Q: What does MACE-MPA-0 (machine-learned potential) give for PbSi3Ge4 [P-4m2] (remark: without LO-TO splitting)?
A: The highest phonon wavenumber at q = 0 (without LO–TO splitting) is 305 cm^-1.

Q: What does GGA-PBE give for InPS4 [I-4] (+2% biaxial strain in the (001) plane) (remark: without LO-TO splitting)?
A: The highest phonon wavenumber at q = 0 (without LO–TO splitting) is 524 cm^-1.

Task: estimate the r²SCAN result for Zr2Rh [I4/mcm] (biaxial ε∥ = -1.5%, (001) plane) (remark: without LO-TO splitting).
Answer: highest phonon wavenumber at q = 0 (without LO–TO splitting) 202 cm^-1

Q: What does PBE+D2 give for TiS2 [P-3m1] (biaxial ε∥ = +2.4%, (0001) plane) (remark: without LO-TO splitting)?
A: The highest phonon wavenumber at q = 0 (without LO–TO splitting) is 343 cm^-1.

Task: estimate the GFN1-xTB (tight binding) result for Ge3Si [P-6m2] (-1% uniaxial strain along [0001]) (remark: without LO-TO splitting).
Answer: highest phonon wavenumber at q = 0 (without LO–TO splitting) 379 cm^-1

Q: What does LDA give for Zr3Ti3Hg2 [R32] (remark: without LO-TO splitting)?
A: The highest phonon wavenumber at q = 0 (without LO–TO splitting) is 293 cm^-1.

Task: estimate the GGA-PBE result for LiMg2Pt [Fm-3m] (ε_biax = +1% in the (001) plane, all other strains zero) (remark: without LO-TO splitting).
Answer: highest phonon wavenumber at q = 0 (without LO–TO splitting) 360 cm^-1

Task: estimate the GGA-PBEsol result for HfW [Pm-3m] (+0.8% biaxial strain in the (110) plane) (remark: without LO-TO splitting).
Answer: highest phonon wavenumber at q = 0 (without LO–TO splitting) 160 cm^-1